Calculated properties

beta-Si₃N₄, point defect Ge_N, q = +3, 3-fold coordinated N site, host N–Si bond lengths 1.73–1.74 Å | r2SCAN (remark: such values missed their lab check) | N 1s ΔBE (initial state, defective minus perfect crystal, 2-atom average at 3.6 Å from the defect center) 1.35 eV | N 1s binding energy shift relative to defect-free bulk in the initial-state approximation (single atom 4.4 Å from the defect centre) 3.13 eV
wurtzite GaN, point defect Oᵢ, charge state -2 | r2SCAN (remark: such values missed their lab check) | N 1s ΔBE (initial state, defective minus perfect crystal, 3-atom average at 2.4 Å from the defect center) -1.42 eV | N 1s ΔBE (initial state, defective minus perfect crystal, 3-atom average at 2.5 Å from the defect center) -1.48 eV